Computed values

GGA-PBEsol run on TiPtSi (No. 62) (remark: without LO-TO splitting) finished: highest optical phonon frequency at Γ = 451 cm⁻¹